DFT results

[PBEsol] Cs2Na2Mg4As3P in #107, pressure: 8 GPa (remark: without LO-TO splitting): highest zone-center phonon frequency = 383 cm-1
[TM] Rh2CuAl in P4/mmm, on the lattice of Ni2CuAl: calculated band gap = 0.00 eV
[SOGGA] SbSeBr in R3m (remark: doubtful: it includes the strain energy of another functional's geometry): formation energy = -0.47 eV/atom
[LDA] Cs5CuSb2 in #166: hole mass (harmonic mean over directions) = 0.913 m_e
[LDA] Ti3Si in #223: density of states within about 0.2 eV of the Fermi level = 1.420 states/eV per atom
[PBEsol] V3Re5 in #123: formation energy = -0.21 eV/atom
[HSE06] Sn2PbSiO8 in Cmmm: calculated smallest direct gap = 1.909 eV
[PBEsol] Hf4AlSnC2 in P-6m2: formation energy = -0.79 eV/atom